Calculated properties

compound	symmetry	system	theory	remark	result
rhombohedral InB$_4$NAs$_4$	R3m	-1.2% biaxial strain in the (10-10) plane	PBEsol	without LO-TO splitting	highest Γ-point phonon frequency 976 cm^-1
tetragonal Al$_2$ZnAgY	I4mm	-	r2SCAN	-	calculated density 5.509 g/cm3; average nearest-neighbor distance ⟨d$_{NN}$⟩ 2.654 Å; a-axis lattice constant 4.126 Å; unit-cell parameter c 11.20 Å; average Ag-site bond length (5 nearest neighbors) 2.575 Å
monoclinic ZrInLiSe$_3$	P2$_1$/m	-	r2SCAN	-	cell volume per atom 25 Å3/atom
tetragonal ordered Sc$_{0.5}$Ga$_{0.5}$N	P4/nmm	-	SOGGA11	-	theoretical minimum direct band gap 0.608 eV
hexagonal bismuth selenide iodide	P6$_3$mc	-	r2SCAN+D3(BJ)	-	electron effective mass m* 0.79 m₀
Co4P4SeS3	R3	-	LDA+U	-	harmonic average of the effective mass of holes over crystal directions 0.345 m₀; arithmetic mean of the Voigt and Reuss shear moduli 139.3 GPa; E$_{VRH}$ 331.4 GPa; highest Γ-point phonon frequency of the simulation cell 475.4 cm^-1; enthalpy of mixing ΔH$_{mix}$ from the P213 end members CoPSe and CoPS 11.69 meV atom⁻¹; Hill-averaged Poisson ratio 0.189
Mn5Fe3	R32	-	PBEsol+SOC	-	density of electronic states g(E) within roughly 0.4 eV on either side of the Fermi level 1.639 states/eV per atom; largest single-site spin moment (m$_{max}$) 2.287 μ_B; largest orbital moment magnitude on any atom 0.061 μ_B
hexagonal Ta$_4$Sr$_2$Pb$_5$BaO$_{18}$	P-6	-	r2SCAN	-	theoretical electronic band gap 3.0 eV
tetragonal Au$_3$Zr$_2$	P4/nmm	-	HSE06	-	E$_f$ -0.6 eV per atom
rhombohedral Sn$_2$ZrSe$_6$	R-3	-	r2SCAN	doubtful: it includes the strain energy of another functional's geometry	E$_f$ -0.7 eV per atom
Cs3Li3P2	R-3m	-	MACE-MPA-0 (machine-learned potential)	-	arithmetic mean of the Voigt and Reuss shear moduli 6.20 GPa; E$_{VRH}$ 16.65 GPa; second-order elastic constant C$_{11}$ 27.00 GPa; second-order elastic constant C$_{12}$ 11.23 GPa; second-order elastic constant C$_{13}$ 14.19 GPa; second-order elastic constant C$_{33}$ 24.40 GPa
PtAl	Pm-3m	on the lattice of PtCu	PBEsol	without LO-TO splitting	highest Γ-point phonon frequency 282 cm^-1
PdMn3B2	Fmm2	-	PBEsol	-	density of electronic states g(E) within roughly 0.2 eV on either side of the Fermi level 0.887 states/eV per atom; DOS spin polarization near E$_F$ 43.94 %; largest single-site spin moment (m$_{max}$) 2.080 μ_B
rhombohedral RhLa$_2$	R-3m	-	LDA	doubtful: it relaxed to a cell whose proportions differ from the given one's by over 8%	density of electronic states g(E) within roughly 0.2 eV on either side of the Fermi level 0.979 states/eV per atom; Fermi-surface average of v$_F$ 4.034 10⁵ m/s
rhombohedral LuK$_3$Br$_6$	R3	-	LDA	-	electron effective mass m* 0.36 m₀
rhombohedral BiYb$_2$Te	R-3m	-	PBEsol	-	second-order elastic constant C$_{44}$ 41.08 GPa; Hill-averaged Poisson ratio 0.288; v$_L$ (polycrystal) 2.774 km s⁻¹; transverse elastic wave velocity in the polycrystal 1.513 km s⁻¹; elastic Debye temperature θ$_D$ 161.5 K
BaMg2As2O8	R-3	at 3 GPa	r2SCAN	-	static dielectric constant 9
monoclinic caesium ozonide	P2$_1$	on the lattice of RbO3	r2SCAN	without LO-TO splitting	highest Γ-point phonon frequency 1088 cm^-1
trigonal WZrGeS$_6$	P3m1	-	LDA	-	cell volume per atom 18 Å3/atom
NbMoGe2Si2	Amm2	-	r2SCAN+SOC	-	E$_f$ -0.3 eV per atom
rhombohedral InGeTe$_2$	R-3m	-	HISS	without LO-TO splitting	highest Γ-point phonon frequency 153 cm^-1
Pt2Mo-type Ni$_2$V	Immm	-	PBEsol+DMFT	-	largest persistent d-electron local moment in the paramagnet 0.227 μ_B; maximum short-time (τ = 0) d-shell moment 1.899 μ_B; quasiparticle mass renormalisation 1.393
monoclinic AlFe$_2$La$_2$SiC	Cm	-	OFR2	-	theoretical electronic band gap 0.0 eV
tetragonal GaAlSe$_5$	I-4	at 0.5 GPa	LDA	doubtful: the k-points may have missed a band edge, or a crossing of bands	theoretical minimum direct band gap 1.691 eV